First-principles data

| crystal | space group | system | functional | remark | surface energy σ [J m-2] |
|---|---|---|---|---|---|
| CoGa3 | P42/mnm | (100) surface, 12.4 Å film | MS2 | doubtful: it includes the strain energy of another functional's geometry | 1.86 |
| Y3C2 | R-3m | (11-20) surface, 5.4 Å film | r²SCAN+SOC | - | 1.60 |
| InCdBr3 | #62 | (0 0 1)-oriented surface, 15.1 Å thick | WC | doubtful: it includes the strain energy of another functional's geometry | 0.08 |
| CrB-type YSi | - | (0 0 1)-oriented surface, 22.8 Å thick | DFT (LDA) | doubtful: it includes the strain energy of another functional's geometry | 1.49 |
| Ni3AgSn2Sb | #8 | (0 1 0)-oriented surface, 10.3 Å thick | DFT-PBEsol | - | 1.11 |
| Ge2SeTe | R3m | (11-20) surface, 4.1 Å film | DFT (LDA) | doubtful: it includes the strain energy of another functional's geometry | 0.37 |
| SrCa2Ir | Cmcm | (001) surface, 4.6 Å film | DFT-r2SCAN | - | 0.53 |
| RbKPtTe2 | #44 | (1 0 0)-oriented surface, 8.0 Å thick | sX-LDA | doubtful: it includes the strain energy of another functional's geometry | 0.71 |
| ZnBi2O4 | C2/m | (010) surface, 3.4 Å film | r²SCAN+rVV10 | - | 0.63 |
| CsRbHOCl | #8 | (0 1 0)-oriented surface, 12.9 Å thick | N12 | doubtful: it includes the strain energy of another functional's geometry | 0.26 |
| Fe5Co6Si | #71 | (0 0 1)-oriented surface, 11.8 Å thick | DFT-HSE06 | doubtful: it includes the strain energy of another functional's geometry | 2.85 |
| MnB4 | Pnnm | (010) surface, 16.0 Å film | mBEEF | doubtful: it includes the strain energy of another functional's geometry | 4.12 |
| SrSnO3 | #63 | (1 1 0)-oriented surface, 12.2 Å thick | HISS | doubtful: it includes the strain energy of another functional's geometry | 1.18 |
| Mn2As | #216 | (1 1 0)-oriented surface, 3.9 Å thick | DFT (LDA) | doubtful: it includes the strain energy of another functional's geometry | 2.10 |
| BaSr2Ca4 | P3m1 | (11-20) surface, 10.0 Å film | PET-MAD-S 1.6 (machine-learned potential) | - | 0.46 |
| Rh2Ga2Ge | P-3m1 | (10-10) surface, 7.2 Å film | r²SCAN+D3(BJ)-ATM | - | 1.67 |
| Ga4NP3 | #156 | (11-20)-oriented surface, 3.7 Å thick | DFT-r2SCAN | - | 0.44 |
| V3Ru | #63 | (0 0 1)-oriented surface, 8.4 Å thick | WC | doubtful: it includes the strain energy of another functional's geometry | 3.20 |
| Mg3Zr4 | #139 | (1 0 1)-oriented surface, 9.1 Å thick | PET-MAD-S 1.6 (machine-learned potential) | - | 1.47 |
| Na2Ta2SeS3 | #156 | (11-20)-oriented surface, 6.8 Å thick | HISS | doubtful: it includes the strain energy of another functional's geometry | 1.27 |
| MgSc2Au4In | #166 | (11-20)-oriented surface, 9.4 Å thick | DFT-PBEsol | - | 1.17 |
| Al2MoO6 | #136 | (1 0 0)-oriented surface, 9.0 Å thick | LAK | doubtful: it includes the strain energy of another functional's geometry | 1.23 |
| FeCo6Pd | #156 | (11-20)-oriented surface, 5.0 Å thick | DFT-HSE06 | doubtful: it includes the strain energy of another functional's geometry | 1.59 |
| CoNiCu2 | #156 | (11-20)-oriented surface, 3.7 Å thick | EAM (force field) | - | 1.96 |